Calculated properties

WHfTiO6 (space group P1) | DFT-PBEsol | mean Hf–neighbor distance (4 nearest neighbors) 1.943 Å
HfZrSi4C6 (space group Cm) | DFT-HSE06 | mean Hf–neighbor distance (4 nearest neighbors) 2.164 Å | mean Zr–neighbor distance (4 nearest neighbors) 2.177 Å